Computed values

[PBE+D3(BJ)] VSnSe4 [No. 10], sheet, number of layers: 1: E_f = -0.33 eV per atom
[SevenNet-0 (machine-learned potential)] Li2TaNbO6 [C2]: E_f = -2.57 eV per atom